Simulation summary

compound	case	method	remark	result
Hf0.5Zr0.5O2, tetragonal, S.G. P42/nmc, 12.5% of cation sites occupied by Ti	on a (111) polar-phase template at +2% epitaxial strain, in its own energetically favored orientation, one Hf14Zr14Ti4O64 quasirandom configuration	r²SCAN+rVV10	the tetragonal cell is distorted, and is tetragonal only on average	effective coordination of Ti atoms 5.0; d_mean(Ti), bond length 1.927 Å; effective coordination of Hf atoms 6.1; d_mean(Hf), bond length 2.108 Å; effective coordination of Zr atoms 6.4; d_mean(Zr), bond length 2.138 Å
perovskite BaTiO3 with 1 In for Ti and 1 F for O in 8 formula units	lowest arrangement found, stress-free, space group P1	r²SCAN+rVV10	not checked against measurements	Ti-site ECoN 4.9; maximum displacement of titanium atoms from their ideal sites 0.22 Å; average bond length at the In sites 2.151 Å; shortest In bond length 2.134 Å; In-site ECoN 6; maximum displacement of indium atoms from their ideal sites 0.04 Å
perovskite BaTiO3 with 1 W for Ti and 1 Ba vacancy in 8 formula units	lowest arrangement found, stress-free, space group R3m	r²SCAN+rVV10	not checked against measurements	Ti-site ECoN 5; maximum displacement of titanium atoms from their ideal sites 0.24 Å; average bond length at the W sites 1.927 Å; shortest W bond length 1.920 Å; W-site ECoN 6; maximum displacement of tungsten atoms from their ideal sites 0.01 Å